α-cristobalite SiO₂(101) surface with 4.9 single silanol groups per nm², band of the antisymmetric N-C stretch of CH3 bonded to N (3 modes per cell) at the reacting site after the step B-O-H* + Hf(NMe2)4 → B-O-Hf(NMe2)3* + HNMe2 (earlier: BCl3 binds at O-H and loses Cl as HCl, then H2O replaces the grafted group's Cl with OH, releasing HCl (twice)), cell area 1.6 nm²; rev-vdW-DF2 (remark: the product may have lower forms); mean length of the stretching bonds 1.456 Å